| Formula | Space group | System | Method | Remark | Formation enthalpy [eV] |
|---|---|---|---|---|---|
| Zn2GeSi2O8 | P-1, No. 2 | neutral O vacancy defect (site 4 of 4), pure-element reservoirs, 26-atom supercell | SevenNet-0 (machine-learned potential) | - | 3.7 |
| SnSi5 | Cmc2_1, No. 36 | neutral Sn vacancy defect, 36-atom supercell, Si-rich conditions | HSE06 hybrid DFT | doubtful: it includes the strain energy of another functional's geometry | 4.3 |
| Pd14CuBi | Amm2, No. 38 | neutral Cu-on-Pd antisite (site 1 of 7), pure-element reservoirs, 32-atom supercell | optB86b-vdW | doubtful: it includes the strain energy of another functional's geometry | -0.2 |
| V3GaC2 | P6_3/mmc, No. 194 | neutral vanadium vacancy defect (6-fold site), pure-element reservoirs, 48-atom supercell | optB86b-vdW | doubtful: it includes the strain energy of another functional's geometry | 5.1 |